DFT results

chalcopyrite-type zinc tin antimonide, substitutional Mn impurity at the Sn site (Mn_{Sn}), doped with 10% manganese
functional: GGA-PBEsol
remark: doubtful: the moment doesn't fit the electron count, so bands are partly filled on this k-mesh
net spin moment of the cell: 3.789 μB
largest spin moment on one atom: 3.791 μB

Mg3Cd3SSe5 [Cm], substitutional Bi impurity at the Mg site (Bi_{Mg}) (site 2 of 3), 1 out of 9
functional: AM05
remark: doubtful: the moment doesn't fit the electron count, so bands are partly filled on this k-mesh
net spin moment of the cell: 0.773 μB
largest spin moment on one atom: 0.263 μB

BaSr2MgSi2O8 [P-3m1], substitutional In impurity at the Si site (In_{Si}), 1 out of 6
functional: SOGGA11
net spin moment of the cell: 1 μB
largest spin moment on one atom: 0.422 μB